{"compound": "B2 TiZn", "space_group": "Pm3̄m", "system": "-1.6% biaxial strain in the (001) plane", "method": "DFT (PBE)", "energy relative to the unstrained cell [meV/atom]": 2.993, "mean in-plane stress, positive in tension [GPa]": -1.449}
{"compound": "GaNbC₂ (gallium niobium carbide)", "space_group": "R3m", "method": "MACE-MPA-0 (machine-learned potential)", "elastic constant C44 [GPa]": 31.10, "Poisson's ratio (Hill average)": 0.344, "longitudinal speed of sound in a polycrystal [km/s]": 5.096, "transverse speed of sound in a polycrystal [km/s]": 2.484, "elastic Debye temperature [K]": 348.7}
{"compound": "Zn₂Cd₃Sn₃O₈ (zinc cadmium tin oxide)", "space_group": "C2", "method": "DFT (r2SCAN)", "hole mass (harmonic mean over directions) [m_e]": 0.878}
{"compound": "TiTaO₄ (titanium tantalum oxide)", "space_group": "Pmn2₁", "system": "on the lattice of TiVO4", "method": "DFT (PBE)", "net moment [μB/atom]": 0.05}